Calculations on CoTa (Pnma, #62) with r²SCAN+SOC yield a near-Fermi-level density of states (DOS, window half-width ≈ 0.2 eV) of 0.565 states/eV per atom.
Calculations on AlCu₂ (I4/mmm, #139) with r2SCAN meta-GGA yield a near-Fermi-level density of states (DOS, window half-width ≈ 0.2 eV) of 0.219 states/eV per atom, a Fermi-surface average of vF of 10.96 10⁵ m/s, a G_VRH of 49.43 GPa, a Hill-averaged Young's modulus of 133.3 GPa, a C11 of 164.4 GPa and a C12 of 153.6 GPa.